Computed values

| Compound | Space group | Case | Method | Remark | Result |
|---|---|---|---|---|---|
| Cu$_5$S$_4$Te | I$\bar{4}$ | - | DFT-HSE06 | - | N(E) within ~0.2 eV of E$_F$ 0.548 states/eV per atom |
| CuGe$_2$Mn$_5$ | Amm2 | -2% uniaxial strain along [010] | DFT-HSE06 | - | N(E) within ~0.2 eV of E$_F$ 0.378 states/eV per atom; spin polarization around the Fermi energy -43.61 %; highest spin magnetic moment among all atomic sites 4.062 μ_B |
| GeMn$_2$Si | P2$_1$ | - | DFT-PBEsol | - | N(E) within ~0.2 eV of E$_F$ 0.686 states/eV per atom; spin polarization around the Fermi energy -42.60 %; highest spin magnetic moment among all atomic sites 1.091 μ_B |
| Sc2MnNi3 | Cmmm | +1.6% uniaxial strain along [001] | WC | - | N(E) within ~0.2 eV of E$_F$ 0.729 states/eV per atom; spin polarization around the Fermi energy -27.53 %; highest spin magnetic moment among all atomic sites 3.323 μ_B |
| NbNi$_2$ | Fd$\bar{3}$m | -1.6% biaxial strain in the (001) plane | WC | - | N(E) within ~0.2 eV of E$_F$ 1.652 states/eV per atom |
| AgCu$_2$In$_5$ | Cm | -1.6% biaxial strain in the (001) plane | DFT-PBEsol | doubtful: the k-mesh, or the interpolation on it, may be too coarse | N(E) within ~0.2 eV of E$_F$ 0.323 states/eV per atom |
| CuSn$_2$ | Fm$\bar{3}$m | - | v2-sregTM | doubtful | N(E) within ~0.2 eV of E$_F$ 0.477 states/eV per atom; mean carrier speed at the Fermi energy 10.95 10⁵ m/s |
| AgAuCu$_8$ | P2/m | on the lattice of Pt8AgAu | DFT-PBEsol | - | N(E) within ~0.2 eV of E$_F$ 0.316 states/eV per atom |